Relaxed structures from a DFT study of these cases:
- an O vacancy with added 2 H near the interface of Hf0.5Zr0.5O2/SiO2 on Si(001)
- an O vacancy near the interface of Hf0.5Zr0.5O2/SiO2 on Si(001)

They can include metastable forms and reference structures, such as a clean host or a free molecule. Learned potentials proposed many of the starting structures, and made any amorphous part.

A periodic cell (H6Hf17O129Si122Zr16, charge +2), relaxed in r2SCAN:
290
Lattice="10.8885 0 0 0 10.8885 0 1.0861 -0.355 38.0228" pbc="T T T"
O 2.873 2.761 0.187
O 8.349 8.133 0.241
Si 9.482 9.295 0.235
Si 4.05 3.889 0.26
Si 2.032 7.07 0.345
Si 1.608 1.761 0.409
Si 4.144 9.41 0.385
Si 7.538 1.83 0.54
Si 7.225 6.989 0.488
Si 9.225 3.614 0.58
Si 0.283 8.185 1.541
Si 2.872 0.08 1.603
Si 8.521 0.059 1.711
Si 5.712 2.824 1.651
Si 3.063 5.498 1.724
Si 5.67 8.234 1.745
Si 8.356 5.41 1.798
Si 0.13 2.804 1.864
Si 4.317 1.41 2.956
Si 9.833 6.826 2.981
Si 1.577 9.565 2.985
Si 7.082 9.606 3.034
Si 1.606 4.189 3.061
Si 4.384 6.839 3.117
Si 9.822 1.327 3.189
Si 6.971 4.137 3.153
Si 5.685 0.07 4.383
Si 2.984 2.771 4.381
Si 0.264 5.527 4.445
Si 2.963 8.231 4.391
Si 8.459 8.202 4.373
Si 0.311 -0.015 4.493
Si 8.397 2.745 4.451
Si 5.695 5.506 4.536
Si 1.663 1.405 5.784
Si 7.038 1.397 5.783
Si 4.312 4.115 5.799
Si 9.791 4.127 5.773
Si 1.628 6.879 5.776
Si 7.115 6.87 5.8
Si 9.8 9.531 5.792
Si 4.347 9.583 5.754
Si 8.431 0.036 7.123
Si 0.279 2.766 7.143
Si 2.976 5.511 7.144
Si 5.728 8.235 7.145
Si 3.02 0.056 7.169
Si 5.703 2.771 7.153
Si 8.457 5.488 7.175
Si 0.276 8.198 7.175
Si 4.383 1.418 8.528
Si 9.788 1.397 8.481
Si 7.074 4.117 8.508
Si 1.629 4.154 8.493
Si 4.368 6.849 8.491
Si 9.819 6.843 8.537
Si 1.651 9.563 8.505
Si 7.103 9.584 8.505
Si 11.138 0.017 9.844
Si 5.778 0.071 9.882
Si 8.431 2.746 9.882
Si 3.026 2.83 9.851
Si 0.285 5.481 9.906
Si 5.728 5.494 9.877
Si 3.035 8.217 9.882
Si 8.454 8.218 9.889
Si 1.638 1.424 11.079
Si 9.768 4.127 11.224
Si 1.667 6.852 11.233
Si 7.087 6.856 11.225
Si 4.46 9.567 11.203
Si 7.115 1.393 11.307
Si 4.393 4.154 11.274
Si 9.801 9.566 11.276
Si 3.062 0.132 12.4
Si 11.151 2.696 12.483
Si 8.424 5.511 12.624
Si 3.052 5.557 12.637
Si 11.194 8.196 12.616
Si 8.436 -0.013 12.718
Si 5.767 2.797 12.664
Si 5.815 8.231 12.657
Si 1.777 9.639 13.725
Si 1.63 4.077 13.752
Si 4.391 1.359 13.906
Si 9.864 1.355 13.957
Si 9.833 6.833 13.991
Si 4.371 6.977 14.034
Si 7.076 4.184 14.057
Si 7.166 9.498 14.198
Si 2.739 2.534 15.093
Si 11.022 5.177 15.141
Si 0.66 0.198 15.171
Si 8.759 2.986 15.233
Si 3.476 8.887 15.167
Si 5.275 10.492 15.21
Si 5.913 5.835 15.39
O 1.668 1.406 15.586
Si 8.386 7.84 15.605
O 9.905 4.08 15.689
O 7.15 6.801 15.841
H 0.915 5.805 16.22
O 3.201 3.289 16.44
O 8.103 2.24 16.519
O 11.335 10.222 16.537
H 5.489 0.023 16.622
O 5.068 5.527 16.74
O 2.822 8.886 16.672
O 9.082 8.033 17.081
Si 1.482 9.351 17.473
O 0.725 7.982 17.831
O 6.604 3.86 17.884
Si 7.822 2.806 18.029
Si 2.661 3.346 17.978
O 1.136 3.937 18
O 10.132 5.811 18.053
Si 5.323 4.804 18.175
Si 10.141 7.423 18.199
O 9.274 3.384 18.482
O 2.627 1.854 18.566
O 3.892 4.181 18.669
Si 10.581 4.366 18.676
O 1.922 10.212 18.756
O 7.19 1.673 18.962
O 5.832 5.833 19.312
Si 1.964 0.752 19.541
O 9.901 7.868 19.742
O 11.322 1.198 19.867
O 6.403 10.183 19.858
Si 7.288 0.63 20.198
O 10.841 4.455 20.238
O 8.892 0.332 20.259
Si 6.372 5.621 20.834
O 2.815 0.648 20.885
Si 10.152 1.034 20.953
O 7.811 4.927 21.018
Si 10.302 7.288 21.259
Hf 5.636 9.121 21.308
O 6.488 7.169 21.401
O 6.794 1.197 21.615
O 5.233 4.724 21.586
O 2.825 5.837 21.603
O 3.795 8.286 21.57
O 1.068 7.847 21.716
O 9.871 2.402 21.828
Zr 9.674 4.623 21.821
Si 2.606 7.348 22.143
O 10.579 0.11 22.239
O 2.948 3.245 22.222
Si 3.757 4.637 22.204
O 9.582 8.31 22.369
O 4.748 10.509 22.607
O 7.062 9.435 22.679
Hf 3.084 1.092 22.777
H 8.979 6.115 23.06
O 11.207 4.871 23.176
Zr 7.485 7.492 23.315
Zr 11.198 9.297 23.343
O 2.185 10.033 23.254
Hf 6.462 0.609 23.526
O 1.379 1.913 23.527
O 4.846 1.95 23.704
Hf 10.243 1.544 23.78
O 3.708 4.893 23.845
O 2.767 7.474 23.792
O 8.227 1.713 23.949
O 6.762 5.303 23.974
O 5.489 7.648 24.024
Zr 4.021 9.234 24.14
Hf 1.792 3.884 24.166
O 9.122 4.191 24.417
O 11.215 7.822 24.745
O 10.496 -0.209 24.775
Zr 10.117 6.014 24.818
Zr 7.345 3.489 24.981
Hf 5.13 5.905 25.047
O 8.502 7.538 25.002
O 5.879 10.077 25.001
O 3.424 0.318 25.085
H 10.107 3.521 25.193
O 10.946 2.936 25.324
O 1.145 5.434 25.508
O 6.488 1.552 25.607
Zr 4.436 2.134 25.76
O 2.59 2.998 25.862
O 5.454 3.982 25.872
Hf 1.938 7.255 26.015
O 3.462 8.713 26.041
O 3.615 6.055 26.453
O 6.539 6.317 26.536
O 8.483 9.756 26.618
O 9.607 6.01 26.736
Zr 6.638 10.631 26.799
O 1.076 9.093 26.931
Hf 10.373 10.452 26.867
O 1.339 0.758 26.964
O 7.814 3.673 26.95
Hf 8.137 7.606 27.013
Zr 2.878 10.421 26.969
O 9.833 1.472 27.144
Hf 0.866 2.68 27.3
O 4.594 0.779 27.393
O 6.39 8.781 27.693
Zr 6.421 4.876 27.993
O 1.726 6.829 28.068
O 9.802 7.912 28.223
O 7.17 1.095 28.278
O 10.293 3.904 28.254
Hf 8.742 2.496 28.441
O 2.21 3.727 28.367
O 4.833 3.587 28.467
Zr 3.25 5.495 28.48
O 7.917 6.115 28.73
Hf 9.862 5.836 28.877
O 5.063 6.382 28.939
O 2.674 9.635 28.94
O 10.506 10.338 28.948
Zr 11.604 8.5 29.054
Zr 5.515 1.826 29.294
O 0.85 1.879 29.431
O 7.204 3.451 29.514
Hf 5.648 8.306 29.507
O 5.278 10.438 29.765
O 3.625 1.468 29.978
O 11.012 6.914 30.236
Hf 2.303 2.975 30.284
O 9.177 1.874 30.351
O 2.796 5.099 30.41
O 7.276 8.196 30.479
Hf 3.459 10.326 30.601
Zr 10.797 0.503 30.669
O 9.489 4.657 30.834
O 4.292 8.451 31.012
O 11.751 9.366 30.973
O 5.781 2.464 31.346
Zr 7.853 3.24 31.498
O 1.886 0.865 31.715
O 0.996 3.676 31.744
Si 7.64 8.422 32.032
O 3.463 3.39 32.133
Si 10.526 4.5 32.053
O 7.017 4.954 32.181
Hf 11.101 7.861 32.212
O 9.108 7.876 32.297
O 9.82 0.109 32.399
O 2.33 7.225 32.374
O 7.394 9.973 32.406
Zr 2.463 5.197 32.533
Si 4.77 2.595 32.611
O 11.162 5.815 32.727
O 7.748 1.722 32.774
O 3.147 9.85 32.811
O 6.444 7.618 32.885
Si 8.343 0.251 33.032
Si 2.684 0.486 33.099
O 4.188 1.144 33.053
O 4.675 5.965 33.063
Hf 4.002 7.973 33.056
O 9.723 3.592 33.175
Si 6.323 5.963 33.199
O 5.392 3.333 33.934
O 11.168 8.714 34.017
O 1.872 0.793 34.433
O 2.375 5.212 34.517
O 7.143 5.852 34.617
O 8.203 0.062 34.661
Si 9.947 3.451 34.821
O 3.359 7.643 34.932
O 11.471 2.906 35.194
O 8.766 2.518 35.381
O 9.599 4.922 35.392
O 9.223 7.485 35.357
Si 10.727 8.145 35.439
Si 1.921 1.981 35.535
O 3.45 2.571 35.459
Si 5.077 2.821 35.453
Si 2.394 6.471 35.524
O 6.163 1.6 35.645
Si 8.452 6.074 35.556
Si 7.773 1.258 35.651
O 11.781 6.993 35.87
O 5.423 3.847 36.691
O 10.791 9.256 36.674
O 1.851 1.3 37.02
O 2.857 5.907 36.995
O 7.855 6.02 37.08
O 8.127 0.798 37.164
H 5.877 9.62 37.198
H 10.827 3.716 37.3
O 4.152 7.909 37.963

A periodic cell (H6Hf17O129Si122Zr16), relaxed in r2SCAN:
290
Lattice="10.8885 0 0 0 10.8885 0 1.0861 -0.355 38.0228" pbc="T T T"
O 2.879 2.745 0.143
O 8.347 8.122 0.198
Si 4.051 3.88 0.285
Si 9.48 9.289 0.261
Si 1.614 1.753 0.431
Si 2.028 7.07 0.379
Si 4.136 9.4 0.408
Si 7.223 6.99 0.511
Si 7.534 1.824 0.574
Si 9.216 3.603 0.606
Si 0.277 8.182 1.541
Si 2.867 0.072 1.607
Si 8.521 0.048 1.714
Si 5.707 2.819 1.655
Si 3.063 5.491 1.723
Si 8.349 5.41 1.801
Si 5.669 8.228 1.75
Si 0.137 2.798 1.864
Si 4.315 1.403 2.971
Si 9.829 6.822 2.997
Si 1.575 9.557 2.998
Si 1.605 4.186 3.078
Si 4.386 6.829 3.13
Si 7.079 9.602 3.051
Si 9.826 1.319 3.197
Si 6.97 4.131 3.164
Si 5.681 0.063 4.384
Si 8.398 2.736 4.442
Si 2.982 2.768 4.377
Si 0.266 5.525 4.444
Si 2.964 8.221 4.386
Si 8.457 8.198 4.372
Si 0.312 -0.019 4.494
Si 5.698 5.502 4.538
Si 1.666 1.401 5.791
Si 7.037 1.394 5.786
Si 4.31 4.111 5.804
Si 9.79 4.121 5.775
Si 1.628 6.878 5.784
Si 7.117 6.868 5.809
Si 9.797 9.528 5.798
Si 4.344 9.575 5.762
Si 8.43 0.034 7.113
Si 0.279 2.763 7.133
Si 5.703 2.767 7.144
Si 2.975 5.508 7.135
Si 5.728 8.231 7.139
Si 3.02 0.052 7.162
Si 8.459 5.484 7.167
Si 0.277 8.195 7.168
Si 4.385 1.415 8.528
Si 9.79 1.394 8.48
Si 7.074 4.114 8.507
Si 1.629 4.152 8.492
Si 4.367 6.844 8.491
Si 9.821 6.839 8.539
Si 1.65 9.56 8.507
Si 7.104 9.584 8.505
Si 11.139 0.016 9.831
Si 3.027 2.829 9.835
Si 5.78 0.07 9.868
Si 8.433 2.744 9.864
Si 0.286 5.477 9.895
Si 5.729 5.491 9.861
Si 3.035 8.213 9.868
Si 8.456 8.218 9.874
Si 1.636 1.427 11.074
Si 9.767 4.122 11.221
Si 1.667 6.85 11.23
Si 7.087 6.856 11.216
Si 4.457 9.572 11.197
Si 7.118 1.394 11.299
Si 4.394 4.153 11.266
Si 9.803 9.566 11.271
Si 3.062 0.132 12.372
Si 11.149 2.696 12.463
Si 5.769 2.795 12.643
Si 8.423 5.512 12.595
Si 3.054 5.554 12.622
Si 5.813 8.232 12.631
Si 11.197 8.199 12.598
Si 8.439 -0.008 12.702
Si 1.634 4.068 13.747
Si 1.778 9.648 13.718
Si 4.39 1.356 13.886
Si 9.865 1.361 13.958
Si 7.08 4.185 14.044
Si 9.831 6.834 13.975
Si 4.38 6.974 14.024
Si 7.167 9.497 14.182
Si 0.665 0.206 15.146
Si 2.747 2.522 15.065
Si 11.015 5.177 15.106
Si 3.479 8.88 15.134
Si 8.761 2.998 15.205
Si 5.269 10.481 15.18
Si 5.926 5.837 15.354
O 1.676 1.405 15.602
Si 8.381 7.844 15.569
O 9.902 4.089 15.704
O 7.153 6.802 15.852
H 0.901 5.811 16.192
O 3.225 3.273 16.425
O 8.101 2.261 16.512
O 11.337 10.234 16.532
H 5.469 0.015 16.596
O 5.086 5.517 16.722
O 2.828 8.88 16.656
O 9.082 8.042 17.063
Si 1.491 9.359 17.441
O 0.73 8 17.842
Si 2.672 3.35 17.944
O 6.606 3.86 17.938
Si 7.83 2.811 18.015
O 1.143 3.936 17.972
O 10.135 5.828 18.067
Si 5.321 4.814 18.155
Si 10.138 7.445 18.174
O 9.278 3.39 18.494
O 2.635 1.873 18.578
Si 10.592 4.371 18.635
O 3.887 4.196 18.657
O 1.939 10.215 18.739
O 7.22 1.666 18.96
O 5.811 5.848 19.309
Si 1.973 0.749 19.517
O 9.893 7.891 19.73
O 11.33 1.186 19.868
O 6.406 10.181 19.863
Si 7.3 0.627 20.19
O 10.872 4.445 20.208
O 8.898 0.309 20.273
Si 6.365 5.62 20.816
O 2.818 0.643 20.875
Si 10.16 1.022 20.948
O 7.805 4.924 21.003
Si 10.292 7.287 21.231
Hf 5.643 9.114 21.303
O 6.492 7.163 21.404
O 6.804 1.188 21.615
O 5.23 4.73 21.588
O 2.813 5.834 21.616
O 3.803 8.279 21.575
Zr 9.691 4.626 21.749
O 1.072 7.856 21.718
O 9.877 2.39 21.825
Si 2.605 7.351 22.143
O 10.587 0.098 22.239
O 2.947 3.245 22.228
Si 3.756 4.638 22.207
O 9.582 8.294 22.374
O 4.755 10.502 22.607
O 7.065 9.427 22.682
Hf 3.087 1.081 22.758
H 8.96 6.079 23.076
O 11.159 4.818 23.182
Zr 7.489 7.481 23.311
Zr 11.202 9.285 23.333
O 2.193 10.029 23.252
Hf 6.47 0.606 23.521
O 1.385 1.896 23.518
O 4.851 1.939 23.7
Hf 10.251 1.533 23.776
O 3.705 4.889 23.85
O 2.768 7.476 23.794
O 8.233 1.731 23.951
O 6.754 5.275 23.98
O 5.494 7.637 24.033
Zr 4.026 9.23 24.143
Hf 1.783 3.869 24.159
O 9.117 4.21 24.568
O 10.495 -0.217 24.776
Zr 10.114 6.019 24.819
O 11.22 7.829 24.751
Zr 7.334 3.484 25
O 8.494 7.532 25.008
O 5.884 10.074 25.002
O 3.427 0.306 25.093
Hf 5.13 5.893 25.055
H 10.093 3.522 25.197
O 10.951 2.916 25.316
O 1.147 5.432 25.489
O 6.489 1.544 25.61
Zr 4.431 2.12 25.753
O 2.59 2.991 25.855
O 5.439 3.969 25.886
Hf 1.937 7.252 26.019
O 3.461 8.709 26.045
O 3.613 6.054 26.456
O 6.542 6.308 26.546
O 8.483 9.755 26.623
O 9.629 6.041 26.751
Zr 6.637 10.632 26.805
O 1.075 9.091 26.94
Hf 10.374 10.452 26.872
O 1.34 0.755 26.966
O 7.786 3.663 26.985
Hf 8.138 7.604 27.022
Zr 2.877 10.415 26.978
O 9.829 1.471 27.151
Hf 0.861 2.678 27.296
O 4.593 0.778 27.395
O 6.384 8.784 27.698
Zr 6.421 4.877 28.019
O 1.72 6.826 28.068
O 10.29 3.906 28.248
O 9.789 7.927 28.25
O 7.168 1.093 28.289
O 2.208 3.727 28.36
Hf 8.741 2.496 28.455
O 4.829 3.601 28.501
Zr 3.248 5.494 28.49
O 7.92 6.117 28.74
Hf 9.868 5.84 28.887
O 5.058 6.394 28.947
O 2.677 9.637 28.95
O 10.512 10.344 28.952
Zr 11.6 8.501 29.067
Zr 5.515 1.829 29.313
O 0.848 1.884 29.431
O 7.207 3.45 29.533
Hf 5.64 8.316 29.517
O 5.279 10.449 29.779
O 3.62 1.471 29.976
O 11.023 6.909 30.237
Hf 2.301 2.982 30.286
O 9.182 1.874 30.359
O 2.786 5.099 30.409
O 7.269 8.198 30.484
Hf 3.456 10.332 30.616
Zr 10.798 0.506 30.68
O 9.495 4.658 30.834
O 4.289 8.46 31.018
O 11.745 9.365 30.981
O 5.778 2.465 31.355
Zr 7.855 3.242 31.52
O 1.883 0.862 31.715
O 0.995 3.671 31.749
Si 7.641 8.416 32.038
O 3.464 3.392 32.13
Si 10.526 4.497 32.06
O 7.012 4.957 32.182
Hf 11.105 7.862 32.237
O 9.11 7.865 32.282
O 9.819 0.108 32.403
O 2.332 7.222 32.376
O 7.402 9.967 32.411
Si 4.767 2.595 32.624
Zr 2.464 5.193 32.557
O 11.165 5.813 32.73
O 7.744 1.711 32.764
O 3.135 9.848 32.813
O 6.444 7.615 32.888
Si 8.344 0.246 33.047
O 4.182 1.134 33.033
Si 2.676 0.485 33.108
O 4.674 5.965 33.066
Hf 3.997 7.971 33.077
O 9.714 3.591 33.172
Si 6.323 5.96 33.213
O 5.389 3.328 33.942
O 11.152 8.719 34.023
O 1.863 0.792 34.435
O 2.382 5.22 34.523
O 7.142 5.848 34.621
O 8.198 0.063 34.668
Si 9.942 3.449 34.833
O 3.35 7.642 34.93
O 11.469 2.902 35.179
O 9.214 7.484 35.338
O 8.752 2.514 35.361
O 3.444 2.569 35.432
O 9.593 4.924 35.381
Si 5.074 2.819 35.476
Si 10.713 8.152 35.459
O 6.157 1.59 35.634
Si 1.918 1.976 35.554
Si 8.447 6.076 35.578
Si 2.389 6.472 35.552
Si 7.769 1.254 35.674
O 11.767 6.984 35.843
O 5.425 3.845 36.697
O 10.793 9.254 36.681
O 1.855 1.292 37.023
O 2.847 5.913 37.008
O 7.849 6.019 37.087
O 8.134 0.803 37.172
H 5.871 9.61 37.218
H 10.791 3.681 37.304
O 4.147 7.901 37.953

A periodic cell (H6Hf17O129Si122Zr16, charge +2), relaxed in r2SCAN:
290
Lattice="10.8885 0 0 0 10.8885 0 1.0861 -0.355 38.0228" pbc="T T T"
O 2.856 2.749 0.098
O 8.32 8.123 0.162
Si 4.032 3.875 0.284
Si 9.457 9.285 0.275
Si 1.6 1.75 0.407
Si 2.005 7.067 0.4
Si 4.101 9.4 0.41
Si 7.208 6.98 0.49
Si 7.514 1.817 0.574
Si 9.184 3.593 0.595
Si 2.829 0.068 1.607
Si 5.672 2.798 1.648
Si 0.239 8.167 1.551
Si 8.479 0.035 1.719
Si 3.032 5.476 1.729
Si 5.634 8.207 1.731
Si 0.107 2.781 1.841
Si 8.314 5.4 1.792
Si 4.269 1.396 2.974
Si 9.783 6.81 3.001
Si 1.531 9.553 3
Si 7.029 9.585 3.045
Si 1.559 4.172 3.072
Si 4.349 6.821 3.13
Si 9.788 1.314 3.19
Si 6.929 4.121 3.155
Si 5.627 0.044 4.382
Si 8.35 2.724 4.438
Si 2.928 2.755 4.378
Si 0.213 5.508 4.442
Si 2.914 8.208 4.385
Si 8.401 8.183 4.369
Si 0.257 -0.032 4.495
Si 5.65 5.483 4.536
Si 1.606 1.391 5.793
Si 6.979 1.381 5.781
Si 4.252 4.099 5.804
Si 9.731 4.11 5.778
Si 1.567 6.866 5.783
Si 7.058 6.855 5.809
Si 9.732 9.516 5.795
Si 4.283 9.562 5.766
Si 8.359 0.015 7.114
Si 0.212 2.748 7.135
Si 5.634 2.745 7.143
Si 2.909 5.491 7.136
Si 5.659 8.21 7.14
Si 2.949 0.037 7.165
Si 8.392 5.47 7.169
Si 11.091 8.18 7.166
Si 4.309 1.398 8.536
Si 9.713 1.379 8.477
Si 1.563 4.133 8.496
Si 6.996 4.102 8.501
Si 4.288 6.833 8.495
Si 9.745 6.827 8.545
Si 1.563 9.553 8.506
Si 7.021 9.569 8.508
Si 11.056 0.01 9.841
Si 5.686 0.041 9.882
Si 8.345 2.723 9.853
Si 2.947 2.803 9.854
Si 5.636 5.462 9.861
Si 11.103 5.46 9.891
Si 2.942 8.204 9.863
Si 8.365 8.203 9.88
Si 1.553 1.408 11.107
Si 9.694 4.088 11.195
Si 1.588 6.838 11.229
Si 6.978 6.836 11.21
Si 4.333 9.562 11.215
Si 7.017 1.386 11.294
Si 4.311 4.126 11.288
Si 9.702 9.567 11.27
Si 2.96 0.12 12.443
Si 11.059 2.683 12.485
Si 8.336 5.469 12.537
Si 2.963 5.533 12.631
Si 5.657 8.184 12.624
Si 11.105 8.197 12.573
Si 8.326 -0.002 12.698
Si 5.668 2.75 12.677
Si 1.526 4.083 13.772
Si 1.658 9.615 13.768
Si 9.707 6.825 13.887
Si 9.762 1.35 13.978
Si 4.266 1.363 13.987
Si 7.029 4.151 14.017
Si 4.267 6.915 14.084
Si 6.965 9.514 14.109
Si 2.599 2.557 15.147
Si 10.91 5.24 15.095
Si 0.549 0.198 15.181
Si 8.724 3.03 15.224
Si 3.292 8.78 15.22
Si 5.885 5.761 15.342
Si 8.195 7.881 15.349
Si 5.088 10.421 15.251
O 1.548 1.406 15.635
O 9.835 4.139 15.75
O 7.056 6.803 15.841
H 0.773 5.903 16.189
O 8.13 2.328 16.594
O 2.935 3.293 16.574
O 11.241 10.305 16.628
H 5.388 -0.079 16.663
O 5.196 5.246 16.746
O 2.515 8.645 16.708
O 8.984 8.272 16.761
Si 1.353 9.409 17.541
O 9.888 6.103 18.029
Si 9.761 7.712 18.048
Si 7.848 2.778 18.1
Si 2.443 3.456 18.095
O 6.347 3.379 18.215
O 0.963 4.173 18.205
Si 5.256 4.584 18.197
O 11.237 8.344 18.273
O 9.109 3.676 18.626
O 3.749 4.234 18.736
Si 10.388 4.714 18.71
O 2.106 10.284 18.699
O 2.328 2.04 18.866
O 7.732 1.453 19.042
O 5.926 5.59 19.305
O 8.869 8.181 19.386
Si 1.991 0.69 19.659
O 6.419 10.118 19.971
O 11.31 0.727 20.13
Si 7.334 0.531 20.26
O 10.585 5.048 20.289
O 8.918 10.695 20.563
Si 8.963 8.99 20.748
Si 6.266 5.357 20.853
O 2.882 0.578 21.008
Si 10.168 0.885 21.209
H 11.057 8.06 21.187
O 9.714 2.395 21.43
O 7.784 5.046 21.381
O 10.456 8.826 21.382
Hf 5.768 8.859 21.373
O 5.259 4.24 21.502
O 6.11 6.831 21.517
O 7.045 1.205 21.668
O 3.169 5.763 21.745
Zr 9.708 4.362 21.861
O 3.917 8.317 21.851
O 7.843 8.66 21.874
O 2.857 3.132 22.311
Si 3.864 4.398 22.292
O 1.381 7.642 22.259
Si 2.891 7.197 22.429
H 9.583 6.555 22.573
O 5.252 10.355 22.636
O 10.411 0.207 22.654
Hf 3.1 1.06 22.911
O 11.264 4.669 23.137
Zr 7.624 6.61 23.174
Zr 11.475 9.276 23.337
O 2.414 9.966 23.372
Hf 6.551 0.861 23.607
O 1.376 1.757 23.71
O 4.9 1.983 23.657
O 3.824 4.643 23.934
O 8.849 4.784 23.932
O 6.466 5.095 23.85
O 8.458 1.956 24.02
O 5.84 7.685 23.983
O 3.283 7.252 24.077
Hf 1.814 3.786 24.249
Zr 4.374 9.214 24.216
Hf 10.365 1.44 24.526
Zr 10.393 6.001 24.708
O 8.641 7.386 24.753
O 11.422 7.834 24.773
O 6.199 10.168 24.914
Zr 7.491 3.633 25.045
Hf 5.053 5.998 25.015
O 10.758 10.433 24.981
O 3.657 0.34 25.079
O 11.026 3.143 25.434
O 1.394 5.489 25.413
O 6.602 1.682 25.571
Zr 4.569 2.228 25.836
O 2.701 2.952 25.94
O 5.59 4.047 25.942
Hf 2.131 7.281 26.097
O 3.705 8.758 26.105
O 6.677 6.281 26.367
O 8.539 9.7 26.484
O 3.76 6.046 26.552
O 9.801 6.019 26.621
Hf 8.281 7.561 26.786
Zr 6.751 10.591 26.832
O 1.401 0.738 26.942
O 9.837 1.349 26.86
O 8.024 3.74 26.924
O 1.31 9.073 26.988
Hf 10.438 10.206 26.993
Zr 2.98 10.462 26.998
Hf 0.999 2.686 27.313
O 4.734 0.819 27.38
O 6.494 8.75 27.623
Zr 6.525 4.9 27.938
O 9.994 8.078 27.969
O 1.868 6.807 28.123
O 7.305 1.076 28.226
O 10.395 3.871 28.229
Hf 8.889 2.42 28.389
O 4.954 3.588 28.425
O 2.323 3.736 28.388
Zr 3.392 5.466 28.576
O 8.071 6.19 28.563
Hf 9.986 5.823 28.776
O 5.254 6.353 28.925
O 2.784 9.702 28.978
O 10.622 10.365 29.006
Zr 0.861 8.498 29.111
Zr 5.647 1.844 29.294
O 0.944 1.875 29.398
O 7.359 3.433 29.414
Hf 5.802 8.297 29.488
O 5.455 10.453 29.718
O 3.759 1.484 29.936
O 11.014 6.936 30.149
O 9.291 1.857 30.285
Hf 2.388 2.947 30.312
O 2.924 5.07 30.446
O 7.418 8.173 30.455
Hf 3.657 10.35 30.616
Zr 10.917 0.51 30.732
O 9.586 4.669 30.753
O 4.425 8.449 30.956
O 0.915 9.349 31.009
O 5.852 2.548 31.295
Zr 7.954 3.267 31.469
O 2.009 0.871 31.67
O 1.056 3.659 31.719
Si 10.592 4.503 32.004
Si 7.729 8.399 32.03
O 7.084 4.965 32.113
O 3.513 3.353 32.154
O 2.413 7.21 32.34
O 9.188 7.841 32.301
Hf 11.173 7.867 32.287
O 9.888 0.137 32.403
O 7.486 9.956 32.359
Si 4.865 2.606 32.603
Zr 2.536 5.173 32.595
O 7.794 1.706 32.657
O 11.245 5.81 32.675
O 6.507 7.602 32.842
O 3.245 9.84 32.759
O 4.322 1.102 32.938
Si 8.392 0.255 33.017
O 4.742 5.945 33.036
Si 2.799 0.483 33.077
O 9.747 3.607 33.098
Hf 4.075 7.948 33.069
Si 6.395 5.944 33.177
O 5.465 3.336 33.922
O 11.2 8.748 34.029
O 1.959 0.785 34.378
O 2.432 5.228 34.529
O 8.211 0.08 34.623
O 7.213 5.829 34.571
Si 9.983 3.445 34.782
O 3.417 7.628 34.898
O 11.512 2.884 35.088
O 8.778 2.518 35.277
O 9.657 4.926 35.319
O 9.263 7.48 35.303
O 3.487 2.573 35.361
Si 1.964 1.972 35.51
Si 5.114 2.831 35.467
Si 10.745 8.169 35.472
O 6.189 1.597 35.603
Si 8.504 6.067 35.554
Si 2.439 6.484 35.566
Si 7.799 1.266 35.651
O 11.818 7.007 35.807
O 5.437 3.849 36.69
O 10.806 9.258 36.69
O 1.872 1.294 36.968
O 2.865 5.91 37.011
O 7.886 5.996 37.045
O 8.174 0.818 37.136
H 5.83 9.612 37.215
H 10.734 3.642 37.271
O 4.1 7.91 37.95
